DFT results

the reactant complex of the gas-phase protolysis MoI4 + HN(CH3)2 → Mo(N(CH3)2)I3 + HI, triplet; r2SCAN-D4//ωB97X-D3(BJ) (remark: not checked against measurements); enthalpy at 298 K relative to the separated reactants: -81.9 kJ/mol
Sb interstitial in a-Si₃N₄, average of the lowest-energy sites of the cells; HSE06 on r2SCAN geometries (remark: not checked against measurements; a learned potential made the glass; the guest binds to a flaw of the glass in some cells; charge or spin leaves the guest in some cells); transition level above valence band (0/-1): 2.37 eV
TiN(001)/a-Al₂O₃/TiN(001) stack, added O atom (bonded to 2 Al at 1.86 to 1.91 Å and 1 Ti at 1.97 Å; 1.9 Å into the amorphous Al2O3 from the electrode's outer plane) at interstitial O (1.9 Å into the amorphous Al2O3 from the electrode's outer plane) in a stack; LAK ΔSCF on r2SCAN geometries (remark: atoms' shifts narrowly missed their lab check; one small model of the interface; the stack has a lower, rebuilt form; includes a wider rearrangement of the stack; the shift's zero is unsure by a few tenths of an eV); core-level O 1s binding-energy shift (relative to the mean line 3 to 5.5 Å from the metal in the amorphous Al2O3 without the defect): -2.23 eV
ordered Hf₀.₅Zr₀.₅O₂ (space group Pc), substitutional antimony impurity at the hafnium site (SbHf), total spin moment of 1 μB in the -2 charge state and 0 μB in the -3 charge state, with a metastable structure in the -3 charge state; r²SCAN (remark: one charge is never the lowest (negative U); the same atoms are lower as another defect; the host also self-traps holes; from an extrapolated curve; such barriers missed their lab check, and real ones can be far lower); Marcus capture barrier (hole capture at charge -3): 1.83 eV
Ge dangling bond back-bonded to three Ge atoms near the HfO₂/Ge(001) interface, 0.7 Å into the Ge from interface 2, the lower (001) face of Ge against HfO2, total charge 0, reaction: Ge• + HF → Ge-F + H; r²SCAN (remark: one path at one site in one model; not checked against measurements); reaction energy from separated reactants to separated products: 0.98 eV
bare TiN(100), reaction BCl3 → BCl2* + Cl* (dissociative adsorption), 1.16 nm² cell; rev-vdW-DF2//r2SCAN+rVV10 (remark: r2SCAN+rVV10 missed its lab check on barriers); activation barrier (from the adsorbed state): 0.13 eV; transition-state energy (relative to the separated reactants): -2.00 eV; reverse barrier: -0.01 eV; overall barrier (largest rise from any state to a later one): 0.14 eV
h-BN (space group P63/mmc), Mg on B's site next to a vacancy of B, at the measured lattice, charge -2, atom: Mg with 4 N at 1.89 to 2.47 Å, part of the defect; HSE06 ΔSCF on r2SCAN geometries (remark: such values missed their lab check, which had only other elements; the frozen core may make Mg's shifts 10 to 20% too large); core-level Mg 2p binding-energy shift (relative to Mg on B's site at charge -1): 0.06 eV
second transition state in the aqueous cleavage of the Si-H bond of Si-H at a corner of a ten-atom cage cut from silicon and capped with H, as on a (111) face (a cluster model of silicon) by NH2O⁻, 3 further explicit waters, etchant at 1 mol/L, associative path; at this point: Si-H breaks; ωB97M-V/SMD//B3LYP-D4; Si-H Wiberg bond order (bond to the leaving group): 0.10; intrinsic atomic orbital charge on the central Si: 0.50 e; intrinsic atomic orbital charge on the leaving H: -0.56 e